Calculated properties

The reaction O-H* + HfCp(OMe)3 → O-Hf(OMe)3* + CpH (HfCp(OMe)3 = (cyclopentadienyl)trimethoxohafnium) on β-phase Si₃N₄(0001) covered by 6.0 OH and 6.0 NH per nm² (1.50 nm² cell, gas at 10 Pa) was studied in transition-state theory on HSE06-D3(BJ)//r²SCAN+rVV10 (remark: r2SCAN+rVV10 missed its lab check on sticking probabilities; a higher saddle may lie on the way; the slab has a lower form; with estimated vibrations), where its log10 k_fwd (k_fwd in s⁻¹, adsorbed reactant) at 250 °C equals 2.7.

The reaction AlMe2(OiPr) → AlC4H10O* + CH3* (AlMe2(OiPr) = isopropoxodimethylaluminium) on non-crystalline SiO₂ with 4.1 surface OH groups per square nanometer (1.45 nm² cell, gas at 10 Pa) was studied in transition-state theory on ωB97M-V//r²SCAN+rVV10 (remark: r2SCAN+rVV10 missed its lab check on sticking probabilities; one patch of a glass that a learned potential made; the adsorbed and transition states count from slightly different forms of the surface; the slab has a lower form; with estimated vibrations), where its log10 k_fwd (k_fwd in s⁻¹, adsorbed reactant) at 250 °C equals -22.1.

Within transition-state theory on optB88-vdW//r²SCAN+rVV10, the reaction HfCp(NMe2)3 → Hf(C5H5)(NMe2)2* + NMe2* (HfCp(NMe2)3 = (cyclopentadienyl)tris(dimethylamido)hafnium) at a full inhibitor layer of methanethiol (bound by MeSH → CH3S* + ½ H2; 6.3 per nm²) on bare Ru(0001) slab (1.57 nm² cell, gas at 10 Pa) (remark: not checked against measurements; from a constrained structure, not a true saddle; with estimated vibrations) is found to have a log10 k_fwd (k_fwd in s⁻¹, adsorbed reactant) at 250 °C of -28.9.

The reaction Ru(tmm)(CO)3 → Ru(tmm)(CO)2* + CO (Ru(tmm)(CO)3 = tricarbonyl(trimethylenemethane)ruthenium) at a full inhibitor layer of butanethiol (bound by BuSH + OH* → C4H9S* + H2O; 3.3 per nm²) on non-crystalline HfO₂ with 6.7 surface OH groups per square nanometer (1.19 nm² cell, gas at 10 Pa) was studied in transition-state theory on rev-vdW-DF2//r²SCAN+rVV10 (remark: not checked against measurements; a structure isn't fully relaxed; from a constrained structure, not a true saddle; one patch of a glass that a learned potential made; with estimated vibrations), where its log10 k_fwd (k_fwd in s⁻¹, adsorbed reactant) at 250 °C equals -24.0.

The reaction O-[C3H9Si]* + Zr(NMe2)4 → O-Zr(NMe2)3* + [C3H9Si]NMe2 (Zr(NMe2)4 = tetrakis(dimethylamido)zirconium) at a full inhibitor layer of (dimethylamino)trimethylsilane (bound by SiMe3(NMe2) + H* → SiC3H9* + C2H7N; 3.0 per nm²), less one molecule per cell, on hydroxylated monoclinic ZrO2(-111), with 4.5 bridging OH per nm² (1.33 nm² cell, gas at 10 Pa) was studied in transition-state theory on HSE06-D3(BJ)//r²SCAN+rVV10 (remark: not checked against measurements; from a constrained structure, not a true saddle; the top may be a constrained point on the way into the layer; with estimated vibrations), where its log10 k_fwd (k_fwd in s⁻¹, adsorbed reactant) at 250 °C equals -3.0.

Within transition-state theory on HSE06-D3(BJ)//r²SCAN+rVV10, the reaction HfCp2Cl2 → Hf(C5H5)2Cl* + Cl* (opening one of the surface's Si-Si bonds; HfCp2Cl2 = dichlorobis(cyclopentadienyl)hafnium) on Si(100)-(2×1), with one H on each dimer atom (1.18 nm² cell, gas at 10 Pa) (remark: r2SCAN+rVV10 missed its lab check on sticking probabilities; a lower path may exist; the saddle may be that of another motion; with estimated vibrations) is found to have a log10 k_fwd (k_fwd in s⁻¹, adsorbed reactant) at 250 °C of -8.5.

Within transition-state theory on optB88-vdW//r²SCAN+rVV10, the reaction [C4H7O]* + Hf(NMe2)4 → NMe2* + [C4H7O]Hf(NMe2)3* (Hf(NMe2)4 = tetrakis(dimethylamido)hafnium) at a full inhibitor layer of butanal (bound by butanal → C4H7O* + ½ H2; 5.9 per nm²), less one molecule per cell, on bare Mo(110) slab (1.54 nm² cell, gas at 10 Pa) (remark: not checked against measurements; from a constrained structure, not a true saddle; with estimated vibrations) is found to have a log10 k_fwd (k_fwd in s⁻¹, adsorbed reactant) at 250 °C of -30.2.

Within transition-state theory on optB88-vdW//r²SCAN+rVV10, the reaction MoOF4 → MoOF3* + F* at a full inhibitor layer of aniline (bound by aniline + OH* → C6H6N* + H2O; 4.5 per nm²) on non-crystalline Al₂O₃ with 7.2 surface OH groups per square nanometer (1.11 nm² cell, gas at 10 Pa) (remark: not checked against measurements; from a constrained structure, not a true saddle; one patch of a glass that a learned potential made; the slab has a lower form; the top may be a constrained point on the way into the layer; with estimated vibrations) is found to have a log10 k_fwd (k_fwd in s⁻¹, adsorbed reactant) at 400 °C of 2.7.

The reaction O-[C3H9Si]* + HfCl4 → O-HfCl3* + [C3H9Si]Cl at a full inhibitor layer of (dimethylamino)trimethylsilane (bound by SiMe3(NMe2) + H* → SiC3H9* + C2H7N; 3.4 per nm²), less one molecule per cell, on non-crystalline TiO₂ with 4.1 surface OH groups per square nanometer (1.46 nm² cell, gas at 10 Pa) was studied in transition-state theory on rev-vdW-DF2//r²SCAN+rVV10 (remark: not checked against measurements; one patch of a glass that a learned potential made; with estimated vibrations), where its log10 k_fwd (k_fwd in s⁻¹, adsorbed reactant) at 250 °C equals -2.1.

The reaction MoCp2H2 → MoH(C5H5)2* + H* (MoCp2H2 = bis(cyclopentadienyl)dihydridomolybdenum) on a-WO₃ with 4.1 OH/nm² (W native oxide model) (1.46 nm² cell, gas at 10 Pa) was studied in transition-state theory on optB88-vdW//r²SCAN+rVV10 (remark: r2SCAN+rVV10 missed its lab check on sticking probabilities; a higher saddle may lie on the way; an unconfirmed saddle; one patch of a glass that a learned potential made; with estimated vibrations), where its log10 k_fwd (k_fwd in s⁻¹, adsorbed reactant) at 250 °C equals -0.4.

Within transition-state theory on optB88-vdW//r²SCAN+rVV10, the reaction Mo(NtBu)2(NMe2)2 → Mo(NtBu)(NMe2)2* + NtBu* (Mo(NtBu)2(NMe2)2 = bis(tert-butylimido)bis(dimethylamido)molybdenum) at a full inhibitor layer of butylphosphonic acid (bound by BuPO3H2 → PC4H10O3* + ½ H2; 5.4 per nm²), less one molecule per cell, on bare W(110) slab (1.48 nm² cell, gas at 10 Pa) (remark: not checked against measurements; a surface atom is drawn up, over an unknown barrier; from a constrained structure, not a true saddle; the reference layer relaxed to a lower form; the top may be a constrained point on the way into the layer; with estimated vibrations) is found to have a log10 k_fwd (k_fwd in s⁻¹, adsorbed reactant) at 250 °C of -78.7.

The reaction [C5H7O2]* + Hf(NMe2)4 → NMe2* + [C5H7O2]Hf(NMe2)3* (Hf(NMe2)4 = tetrakis(dimethylamido)hafnium) at a full inhibitor layer of acetylacetone (enol) (bound by Hacac + OH* → C5H7O2* + H2O; 2.8 per nm²) on OH-terminated wz-CoO(0001), 5.7 bridge-bonded OH per nm², a model for cobalt's native oxide (1.40 nm² cell, gas at 10 Pa) was studied in transition-state theory on HSE06-D3(BJ)//r²SCAN+rVV10 (remark: not checked against measurements; a higher saddle may lie on the way; an unconfirmed saddle; other bonds change too; with estimated vibrations), where its log10 k_fwd (k_fwd in s⁻¹, adsorbed reactant) at 250 °C equals -23.2.